First-principles data

1. the aqueous oxidation of the Si-H bond of SiF3-H by peracetic acid with HF, 3 further explicit waters, etchant at 1 mol/L, its parts already together, multistep oxidation: LC-ωPBE-D3(BJ)/SMD//B3LYP-D4 (remark: this method missed its lab check) Gibbs energy of the reactant complex relative to the separated reactants (25 °C) 19.6 kJ/mol, Gibbs energy of the first transition state relative to the separated reactants (Si-O forms and 3 H transfers, 25 °C) 26.8 kJ/mol, Gibbs energy of the first intermediate relative to the separated reactants (adduct, 25 °C) 25.6 kJ/mol, Gibbs energy of the second transition state relative to the separated reactants (Si-F forms and H transfer, 25 °C) 45.7 kJ/mol, Gibbs energy of the second intermediate relative to the separated reactants (adduct, 25 °C) 38.4 kJ/mol, Gibbs energy of the third transition state relative to the separated reactants (H-O forms, Si-H breaks and O-O breaks, 25 °C) 88.6 kJ/mol
2. wurtzite aluminium nitride (P6₃mc, No. 186), Pt substituting for Al (PtAl), charge +1, spin 1, about C3v symmetry, nucleus: Al with 4 N at 1.88 to 1.94 Å, 3.22 Å from the atom with the most spin, mean of 3 alike: HSE (remark: the isotropic part lacks core polarization) isotropic ²⁷Al hyperfine coupling a 4.00 MHz, axial ²⁷Al hyperfine coupling b (A∥ = a + 2b) 0.55 MHz
3. elemental ruthenium (P6₃/mmc, No. 194), randomly distributed Sb_Ru substitutional defects, 3.1 for every 100 atomic sites of the perfect crystal: GGA-PBEsol root-mean-square displacement of the atoms from their lattice sites 0.05 Å, largest principal strain against the perfect crystal at equal volume (in any cell, uncertain by up to 2 points) 0.3 %
4. rhodium monosilicide (Pnma, No. 62), freestanding 0.31-nm-thick (010)-oriented thin film, number of atomic layers: 2, T: 300 K, transport axis: [001]: PBEsol + non-self-consistent spin-orbit coupling on rescaled r2SCAN geometries (remark: not checked against measurements; very sensitive to the Fermi level) ballistic conductance per width 1.84 G₀/nm, ballistic conductance per cross-sectional area 0.463 ×10¹⁵ S/m², ratio to the bulk's ballistic conductance per area 1.97, ratio to the bulk's conductivity (at the same constant relaxation time) 1.88
5. diffusion of the pair of substitutional Ag and a vacancy on Si sites in bulk C11b WSi2: RPBE (remark: not checked against measurements) migration barrier 0.72 eV
6. H₂* dissociation to 2 H* on the Rh(211) surface covered with 2.2 EtCp per nm², 1.78 nm² surface supercell: r2SCAN+rVV10//rev-vdW-DF2 (remark: the same calculation in rev-vdW-DF2 missed its lab check on clean surfaces' barriers; the layer rearranges into a higher form than its reference, and a lower one may exist; the search may have missed a lower arrangement of the layer; the slab's lower magnetic state isn't used; it binds differently on the clean surface; the clean surface's cell may differ in width; the top lies below the separated reactants or products) energy of the transition state less that on the clean surface, both relative to the gas 0.56 eV
7. hydroxyl-covered monoclinic ZrO₂(1̄11) with a bridging OH density of 4.5 × 10¹⁴ cm⁻², C atom (in C9H17N2O3Zr; bonded to 2 H, N and O) of the adsorbed product of the step O-Zr(C5H5)(NMe2)2* + O3 → O-Zr(C5H5)(NMe2)(NMeCH2-OOOH)* (earlier: ZrCp(NMe2)3 binds at O-H and loses NMe2 as HNMe2), adsorbed at an areal density of 0.75/nm²: HSE06 ΔSCF on r2SCAN+rVV10 geometries (remark: its lab check passed, but had no case like this; the product may have lower forms) core-level C 1s binding energy (from the vacuum level of the adsorbate-free surface, calibrated to one measured line) 291.67 eV
8. amorphous In-Zn-O with In:Zn = 5:1, O atom (neighbours In at 2.05 Å (which has 5 O), In at 2.14 Å (6 O), In at 2.20 Å (6 O)), pristine structure from quench run 5, 1 eV line broadening, absolute energy scale set by the measured peak of ZnO: r2SCAN with half a core hole (remark: such values missed their lab check; a learned potential made the glass) onset of the O K-edge absorption (where the cross-section reaches 0.25 Mb) 530.95 eV, centroid of the O K-edge absorption (over 528 to 548 eV) 538.34 eV, peak energy of the O K-edge absorption (1st of 3 peaks) 534.1 eV, peak energy of the O K-edge absorption (2nd of 3 peaks) 536.2 eV, peak energy of the O K-edge absorption (3rd of 3 peaks) 540.0 eV
9. Mg₃CdTe₄ (P4̄3m, No. 215), vanadium substituting for Cd, ordered alloy, chemical potentials referenced to the elemental phases: HSE (remark: a hybrid suits this metal reservoir poorly; not checked against measurements) formation energy with Fermi level in mid gap 0.04 eV, most stable charge with Fermi level in mid gap 0.00 e, formation energy with Fermi level at valence band top (charge +1) -0.88 eV, formation energy with Fermi level at valence band top (charge 0) 0.04 eV
10. titanium(III) nitride (Fm3̄m, No. 225), ordered C-for-N substitution (1 per 8 N sites), neutral Ti8N7C cell of symmetry Fm-3m, in tension along [100], other stresses relaxed: r²SCAN volume change (at 1% tensile strain) 0.6 %, volume change (at 2.5% tensile strain) 1.6 %, volume change (at 5% tensile strain) 3.3 %, volume change (at 7.5% tensile strain) 4.9 %, volume change (at 10% tensile strain) 6.6 %, volume change (at 12.5% tensile strain) 8.3 %
11. bare Au(111) substrate, ordered monolayer of the sulfonic acid C10H5F17O3S (R-SO3H → RSO3* + ½ H2, R = 1H,1H,2H,2H-perfluorodecyl), molecules packed at 2.29 per nm², 1 to a cell: rev-vdW-DF2 (remark: this kind of calculation missed its lab check; without the herringbone reconstruction) monolayer thickness (from the uncoated surface's top atom to the molecules', not counting H) 12.0 Å
12. elementary step SiH₃N(CH₃)₂* → SiH₂N(CH₃)₂* + H* at the Si/Ti-terminated (0001) surface of Ti₅Si₃: harmonic transition-state theory on optB88-vdW//rev-vdW-DF2 (remark: the same calculation in rev-vdW-DF2 missed its lab check on barriers; the program warned about an electronic state; it probably has a faster way to split) log10 of the forward rate constant in s⁻¹ (200 °C) 9.7, log10 of the forward rate constant in s⁻¹ (300 °C) 10.4, log10 of the forward rate constant in s⁻¹ (400 °C) 10.8, log10 of the backward rate constant in s⁻¹ (300 °C, per site at unit coverages) -0.2, log10 of the reaction probability per collision from the gas (300 °C) 0.0
13. single Pd atom adsorbed on Hf(0001): transition-state theory on r2SCAN+rVV10 with PBEsol's prefactor (remark: this method missed its lab check on barriers; the slab's magnetism may be an artefact) rate per path of hopping in the easiest direction (25 °C) 4.1e+07 s⁻¹, rate per path of hopping in the easiest direction (100 °C) 3.7e+08 s⁻¹, rate per path of hopping in the easiest direction (250 °C) 4.5e+09 s⁻¹, rate per path of hopping in the easiest direction (400 °C) 1.8e+10 s⁻¹
14. rutile GeO2 (P42/mnm), As on Ge's site next to As on Ge's site, in its lowest form at each charge: r²SCAN (remark: the pair may not be bound; not checked against measurements) lowest principal value of the elastic dipole (positive if it expands the crystal) (charge +2, Fermi level at the valence band top) -3.3 eV, middle principal value of the elastic dipole (positive if it expands the crystal) (charge +2, Fermi level at the valence band top) -0.3 eV, highest principal value of the elastic dipole (positive if it expands the crystal) (charge +2, Fermi level at the valence band top) 0.3 eV
15. solid Zr(C11H23N2)(C5Me5)Cl2 (C11H23N2 has SMILES CCN=C([N-]C(C)(C)C)C(C)(C)C), molecular solid, space group P21/c, 8 f.u. per primitive cell, ordered approximation to the disordered crystal: rev-vdW-DF2 (remark: this method missed its lab check on differences between like compounds; this functional's sublimation energies depend on the pseudopotentials) static sublimation energy (no vibrations) 148.4 kJ/mol, sublimation enthalpy at 298 K (estimated as the static energy minus 2RT) 143.4 kJ/mol, energy to separate the crystal into unrelaxed molecules 154.6 kJ/mol, energy change of a free molecule on relaxing from its shape in the crystal -6.3 kJ/mol
16. isolated Al atom adsorbed at the B-type ledge of Pt(111) (triangular microfacet geometry): r2SCAN+rVV10 (remark: this method missed its lab check on barriers; the slab's magnetism may be an artefact) hopping barrier on the upper terrace 0.283 eV, hopping barrier along the step's foot 0.239 eV, barrier for descending the step by a hop, from its upper edge 0.419 eV, Ehrlich-Schwoebel barrier by a hop (descent saddle less terrace saddle) 0.208 eV, barrier for descending the step by exchange, from its upper edge 0.333 eV, Ehrlich-Schwoebel barrier by exchange (descent saddle less terrace saddle) 0.122 eV
17. NH₃* + F* -> NH₂* + HF* on Mo/Si-terminated tetragonal MoSi₂ (110): rev-vdW-DF2 N-H distance in the transition state (breaking bond) 1.72 Å, H-F distance in the transition state (forming bond) 0.99 Å, magnitude of the transition state's imaginary frequency (rigid slab) 174 cm-1, net Bader charge on the adsorbate in the transition state -0.76 e, zero-point correction to the forward barrier -0.08 eV
18. 6-fold site of α-AlF₃(011̄2), reaction Al* + F* + Hdmae(g) → Al(dmae)* + HF(g) (dmae = 2-dimethylaminoethoxide) at a top Al atom (originally bonded to 6 F), surface unit cell of 1.92 nm²: HSE06-D3(BJ)//r2SCAN+rVV10 (remark: not checked against measurements) reaction energy of the ligand's uptake -0.82 eV
19. amorphous In-Ga-Zn-O (In:Ga:Zn = 1:3:2), O atom (of a hydroxyl; neighbours Zn at 2.03 Å (which has 4 O), In at 2.22 Å (5 O), Ga at 2.27 Å (5 O); H at 0.975 Å; 0.98 Å from the defect) at interstitial H (charge +1; as a hydroxyl; nearest metals Zn at 2.2 Å, Zn at 2.4 Å, In at 2.6 Å, Zn at 2.6 Å and Ga at 2.9 Å): r2SCAN with a full core hole (remark: such values missed their lab check; a learned potential made the glass) shift of the onset of the O K-edge absorption (relative to the same atom without the defect) 1.28 eV, shift of the centroid of the O K-edge absorption (relative to the same atom without the defect) 0.59 eV
20. amorphous Ga-Zn-O with Ga:Zn = 5:1, O atom (bonded to 3 Ga at 1.84 to 2.01 Å) (the higher in coupling of 2 such), defect-free, melt-quenched sample 8: HSE06 on r2SCAN geometries (remark: such values missed their lab check; a learned potential made the glass) quadrupole coupling C_Q of ¹⁷O 4.91 MHz
21. sapphire (aluminum(III) oxide), vanadium substituting for Al, charge +1, spin 1/2, about C1 symmetry, nucleus: O with 3 Al at 1.87 to 2.01 Å and 1 V at 1.88 Å, 1.88 Å from the atom with the most spin: PBEsol on HSE06 geometries isotropic ¹⁷O hyperfine coupling a 3.27 MHz, axial ¹⁷O hyperfine coupling b (A∥ = a + 2b) -6.45 MHz, quadrupole coupling eQVzz/h of ¹⁷O -1.70 MHz, net spin on the atom (in its Voronoi cell) 0.026 electrons
22. gas-phase Mn(OH)(hfac) → Mn(OH) + hfac, hfac: hexafluoroacetylacetonato: r2SCAN-D4//ωB97X-D3(BJ) (remark: not checked against measurements) bond dissociation energy at 0 K 4.58 eV
23. adsorbate-free W(110), S atom (bonded to 4 W of the surface) of reacted COS (split into CO (on W) and S (on W)), adsorbed at an areal density of 0.88/nm²: r2SCAN ΔSCF on r2SCAN+rVV10 geometries (remark: its lab check passed, but had no case like this; other products may be lower) core-level S 2p3/2 binding energy (from the Fermi level, calibrated to one measured line) 161.86 eV
24. β-gallium sesquioxide, vacancy–Ca defect pair (VGa–CaGa), Ga sites with 4 O ligands, mean bond length 1.84 Å, and 4 O ligands, mean bond length 1.84 Å, net spin moment 3 μB when the charge is +3 and 4 μB when it is +2: HSE (remark: it has rearranged away from the named sites; the same atoms are lower as another defect; the spin is unsure; one charge is never the lowest (negative U)) transition level above valence band (+3/+2) 0.54 eV, transition level below conduction band (+3/+2) 3.67 eV